Simulation summary

formula; space group; system; method; remark; result
α-cristobalite SiO2(101) with 4.9 single silanols per nm²; -; "reaction O-SiH2(NEt2)* + NH2 → O-SiH2(NEtCHMe)* + NH3 (hydrogen abstraction by a radical; following O-H* + SiH2(NEt2)2 → O-SiH2(NEt2)* + HNEt2; the grafted Si is bonded to one O of the surface), 1.63 nm² cell"; HSE06-D3(BJ)//r2SCAN+rVV10; "not checked against measurements; no other adsorption site was searched"; energy change on reactant adsorption (adsorbed minus separated) -0.13 eV
isolated neutral Ca–Pd atom pair; -; lowest electronic state found, relative to the separated-atom limit; scalar-relativistic PBE0; not checked against measurements; "interaction energy at a separation of 1.2 Å 44.75 eV; interaction energy at a separation of 1.3 Å 27.53 eV; interaction energy at a separation of 1.4 Å 16.44 eV; interaction energy at a separation of 1.5 Å 9.357 eV; interaction energy at a separation of 1.6 Å 4.872 eV; interaction energy at a separation of 1.8 Å 0.296 eV"
pristine Ru(0001); -; "reaction MoO2Cl2 → MoOCl2* + O* at a full inhibitor layer of acetic acid (bound by AcOH → C2H3O2* + ½ H2; 7.6 per nm²), less one molecule per cell,, slab cell with a surface area of 1.57 nm²"; optB88-vdW//r2SCAN+rVV10; "not checked against measurements; an unconfirmed saddle; the adsorbed precursor is ionized, so this holds only at about one per cell"; reaction barrier from the adsorbed state 0.71 eV
clean α-Al2O3(0001) surface; -; "Si atom (in CH3Cl2Si; bonded to C and 2 Cl, and to O of the surface) of reacted SiMeCl3 (split into CH3Cl2Si (on Al and O) and Cl (on Al)), adsorbate coverage of 0.73 per nm²"; r2SCAN ΔSCF on r2SCAN+rVV10 geometries; "its lab check passed, but had no case like this; other products may be lower"; Si 2p3/2 XPS binding energy referred to the vacuum level of the surface before adsorption and calibrated to a single measured peak 108.05 eV
CH3CH(O)CHN(CH2)CH2 adsorbed on the Si-terminated NiSi2(111) surface; -; -; RPBE//rev-vdW-DF2; the same calculation in rev-vdW-DF2 missed its lab check; formation energy referenced to gas-phase CH4, NH3, H2O and H2 6.15 eV
Cu2O(100) slab with 5.6 bridge-bonded OH per nm² (native Cu oxide model); -; reaction MoCl5 → MoCl4* + Cl*, 10 Pa gas pressure, 1.43 nm² cell; transition-state theory on rev-vdW-DF2//r2SCAN+rVV10; "this method missed its lab check on sticking probabilities; a lower path may exist; a spin crossing wasn't calculated; an electron probably moves on adsorption; includes a rearrangement of the surface; with estimated vibrations"; log10[k(250 °C)/s⁻¹] for the adsorbed precursor state reacting 8.8
La3Nb2N6; I4/mmm; after r2SCAN structural relaxation; r2SCAN + SOC + Boltzmann transport with a constant mean free path; "the same calculation in r2SCAN missed its lab check; so anisotropic that a polycrystal's value can lie far from the mean; numerically unsure, as it hardly conducts in one direction"; "ordinary low-field Hall coefficient RH for B ∥ a at 295 K (negative for electrons) -21.0 ×10⁻¹⁰ m³/C; normal Hall coefficient at 295 K in a weak magnetic field parallel to c (negative for n-type conduction) -10.1 ×10⁻¹⁰ m³/C; ordinary Hall coefficient R0 in the weak-field limit at 295 K, averaged over directions (negative for electron-like carriers) -17.3 ×10⁻¹⁰ m³/C"
porous carbon-doped oxide (SiCOH) with a methyl-to-silicon ratio of 2:3 (Si27C18O45H54 supercell); -; one HF molecule, at one supercell's bottleneck, with a closest H–H contact of 2.25 Å and its centre 2.18 Å from the nearest atom of the empty host; rev-vdW-DF2 on r2SCAN+rVV10 geometries; "not checked against measurements; the glass is a bond-switching model; a lower path may be missing"; "ETS − E_gas for permeation (TS: highest point of the easiest path through the glass, gas: free-gas reference state) -0.19 eV; ETS − E_min for diffusion (TS: highest point of the easiest path through the glass, min: lowest-energy site) 0.29 eV"
atomic Cl adsorbed on Si(111), with one F on each top Si atom; -; coverage 0.87 per nm²; RPBE-D3//r2SCAN+rVV10; "not checked against measurements; an idealized termination; a bond of the surface opens"; "adsorption energy (negative if bound) -1.46 eV; adsorption energy relative to ½ Cl2 -0.17 eV"
tetragonal KNbO3(001) film (space group P4mm) between two short-circuited LaO-terminated LaNiO3(001) electrodes; -; 17 cation planes with NbO2 outermost, LaNiO3 (Pm-3m perovskite) strained to the film's in-plane cell, sharp-interface monodomain model; r2SCAN+rVV10; "this method missed its lab check; sensitive to the k-mesh; carriers spilled into the film in r2SCAN+rVV10, so barriers and fields reflect a pinned band edge, not the interface; rough, as the potential in the film isn't linear; includes any change in the interface's bonding"; "change in electron Schottky barrier height on polarization reversal (P away from minus toward the electrode) 0.02 eV; electron barrier for polarization away from the electrode minus that for polarization toward it, with the difference scaled to a thick film 0.05 eV; effective screening length 0.006 Å"
Al3Nb; I4/mmm; jump of one host Al atom into a neighboring Al vacancy, 2.71 Å jump with fractional vector -0.5, 0.5, 0, from the 4d Al site to an equivalent one, D022 structure; r²SCAN; not checked against measurements; migration energy Em 0.58 eV
gas-phase reaction BCl3 + H2O → BCl2(OH) + HCl; -; -; transition-state theory on ωB97M(2)//PBE0-D3(BJ); "not checked against measurements; the barrier from the reactants' complex may be much higher"; "base-10 logarithm of the per-molecule reaction rate in s⁻¹ at 200 °C and p(co-reactant) = 100 Pa -2.1; base-10 logarithm of the per-molecule reaction rate in s⁻¹ at 300 °C and p(co-reactant) = 100 Pa -1.2; base-10 logarithm of the per-molecule reaction rate in s⁻¹ at 400 °C and p(co-reactant) = 100 Pa -0.5"
amorphous 4:2:3 indium-gallium-zinc oxide; -; "In atom (bonded to 4 O; to 5 O without the defect; 2.47 Å from the defect) at an O vacancy (charge +2; the missing O was bonded to 2 In and 2 Zn; nearest metals In at 2.2 Å, Zn at 2.3 Å, Zn at 2.4 Å, In at 2.5 Å and In at 3.4 Å)"; HSE06 on r2SCAN geometries; "such values missed their lab check, which had only other elements; a learned potential made the glass"; ¹¹⁵In quadrupolar coupling constant C_Q -218 MHz
amorphous 1:3:2 indium-gallium-zinc oxide; -; "Ga atom (with a share of the trapped electrons; neighbours O at 1.89, 1.90 and 1.99 Å; nearest metal Ga at 2.45 Å; 3.46 Å from the defect) at interstitial H (charge -1; as a hydroxyl; nearest metals Ga at 2.4 Å, Zn at 2.7 Å, Ga at 2.9 Å, In at 3.1 Å and In at 3.2 Å)"; r²SCAN; "such values missed their lab check; a learned potential made the glass; metals trap two of the electrons, and in HSE06 such forms are almost never as stable as charge +1; includes a lasting rearrangement of the glass"; "NQCC C_Q for Ga-71 31.9 MHz; η (EFG) 0.82"
Pt2 cluster adsorbed on clean GaN(10-10); -; most favorable adsorption geometry found, cluster unreacted with the surface; rev-vdW-DF2; "the same calculation in r2SCAN+rVV10 missed its lab check; the program warned about an electronic state"; average binding energy per atom of the supported cluster, free-atom reference (positive = bound) 4.26 eV
m-hafnia; -; substitutional As on the Hf site, M_tot = 1 μ_B at q = -2, M_tot = 0 μ_B at q = -3; r²SCAN; "one charge is never the lowest (negative U); the same atoms are lower as another defect"; "ΔQ in the one-dimensional configuration coordinate diagram (-2/-3) 3.60 amu^½ Å; largest atom displacement on changing charge state, -2/-3 0.24 Å"